Computed values

We ran r2SCAN+rVV10 on the 197Au Mössbauer spectrum of BaYAuSeS2 (space group Cmcm) and found that its ΔEQ(Au) is -1.71 mm/s, its Vzz(Au) is -14.1 ×10²¹ V/m² and its gold electric field gradient (EFG) asymmetry parameter is 0.95.
When Li3MnPtO6 (lithium manganese platinum oxide) (space group C2) is calculated with DFT (r2SCAN), the Weiss temperature is 3.8 K and the highest magnon speed is 8.0 km/s.
When p-type transport in TlHg5Cl11 (thallium mercury chloride) (space group C2/m) is calculated with HSE06 + SOC, the Seebeck coefficient S at room temperature and doping concentration 1e+21 cm⁻³ is 35 uV/K.
When aluminum on the germanium site (Al(Ge)) in ZnAl2GeN4 (space group I-42m) (in equilibrium with the host's decomposition products) is calculated with r2SCAN with HSE06 band edges, the formation energy with the Fermi level at midgap is 1.09 eV.